DFT results

methylated a-SiO$_{2}$ slab modeling SiOCH, bearing 2.8 Si-CH$_{3}$ groups and 1.4 OH groups per nm², reaction OH* + Si(OH)(OtBu)3 → C12H27O4Si* + H2O (Si(OH)(OtBu)3 = tris(tert-butoxy)(hydroxy)silane), 10 Pa gas pressure, 1.45 nm² cell | transition-state theory on HSE06-D3(BJ)//r²SCAN+rVV10 (remark: r2SCAN+rVV10 missed its lab check on sticking probabilities; one patch of a glass that a learned potential made; the slab may have a lower form; with estimated vibrations) | log10 k$_{fwd}$ (k$_{fwd}$ in s⁻¹, adsorbed reactant) at 250 °C: -2.4
Ru(0001) with a (2×2) overlayer of 0.25 ML O in hcp hollow sites, reaction aniline → NHPh* + H* (by N-H scission, with the H going to the surface's O), 10 Pa gas pressure, 1.01 nm² cell | transition-state theory on optB88-vdW//r²SCAN+rVV10 (remark: r2SCAN+rVV10 missed its lab check on sticking probabilities; the saddle may be that of another motion; with estimated vibrations) | log10 k$_{fwd}$ (k$_{fwd}$ in s⁻¹, adsorbed reactant) at 250 °C: 4.0
amorphous Si$_{3}$N$_{4}$ surface with 4.3 NH$_{2}$ nm⁻² and 4.3 NH nm⁻², reaction [C2H3O2]* + Hf(NMe2)4 → NMe2* + [C2H3O2]Hf(NMe2)3 (Hf(NMe2)4 = tetrakis(dimethylamido)hafnium) at a full inhibitor layer of acetic acid (bound by AcOH + NH2* → C2H3O2* + NH3; 4.3 per nm²), less one molecule per cell,, 10 Pa gas pressure, 1.16 nm² cell | transition-state theory on ωB97M-V//r²SCAN+rVV10 (remark: not checked against measurements; from a constrained structure, not a true saddle; its edge-sharing tetrahedra may be unusually reactive; one patch of a glass that a learned potential made; the slab has a lower form; with estimated vibrations) | log10 k$_{fwd}$ (k$_{fwd}$ in s⁻¹, adsorbed reactant) at 250 °C: 0.7
amorphous HfO2 with 6.7 OH per nm², reaction SiH3Me → SiH2Me* + H* (SiH3Me = methylsilane), 1.19 nm² cell, gas at 10 Pa | transition-state theory on optB88-vdW//r²SCAN+rVV10 (remark: r2SCAN+rVV10 missed its lab check on sticking probabilities; one patch of a glass that a learned potential made; with estimated vibrations) | log10 k$_{fwd}$ (k$_{fwd}$ in s⁻¹, adsorbed reactant) at 250 °C: 2.4
bare Cu(111), reaction SiH2(NEt2)2 → C8H21N2Si* + H* (by C-H scission; SiH2(NEt2)2 = bis(diethylamino)silane), 1.48 nm² cell, gas at 10 Pa | transition-state theory on rev-vdW-DF2//r²SCAN+rVV10 (remark: this method missed its lab check on sticking probabilities; with estimated vibrations) | log10 k$_{fwd}$ (k$_{fwd}$ in s⁻¹, adsorbed reactant) at 250 °C: 5.3
pristine W(110), reaction HfI4 → HfI3* + I* at a full inhibitor layer of butylphosphonic acid (bound by BuPO3H2 → PC4H10O3* + ½ H2; 5.4 per nm²), 10 Pa gas pressure, 1.48 nm² cell | transition-state theory on optB88-vdW//r²SCAN+rVV10 (remark: not checked against measurements; from a constrained structure, not a true saddle; with estimated vibrations) | log10 k$_{fwd}$ (k$_{fwd}$ in s⁻¹, adsorbed reactant) at 250 °C: -71.3
amorphous TiO$_{2}$ with 4.1 OH per 100 Å² of surface, reaction O-[C4H12NSi]* + Ru(EtCp)2 → O-Ru(EtCp)* + [C4H12NSi]EtCp* (Ru(EtCp)2 = bis(ethylcyclopentadienyl)ruthenium) at a full inhibitor layer of bis(dimethylamino)dimethylsilane (bound by SiMe2(NMe2)2 + H* → SiC4H12N* + C2H7N; 2.0 per nm²), less one molecule per cell,, 10 Pa gas pressure, 1.46 nm² cell | transition-state theory on HSE06-D3(BJ)//r²SCAN+rVV10 (remark: not checked against measurements; an unconfirmed saddle; one patch of a glass that a learned potential made; with estimated vibrations) | log10 k$_{fwd}$ (k$_{fwd}$ in s⁻¹, adsorbed reactant) at 250 °C: -23.6
amorphous Al$_{2}$O$_{3}$ with 7.2 OH per 100 Å² of surface, reaction SiH3(nBu) → SiH2(nBu)* + H* (SiH3(nBu) = butylsilane), 10 Pa gas pressure, 1.11 nm² cell | transition-state theory on rev-vdW-DF2//r²SCAN+rVV10 (remark: this method missed its lab check on sticking probabilities; includes a surface proton's move; one patch of a glass that a learned potential made; the slab has a lower form; with estimated vibrations) | log10 k$_{fwd}$ (k$_{fwd}$ in s⁻¹, adsorbed reactant) at 250 °C: 2.1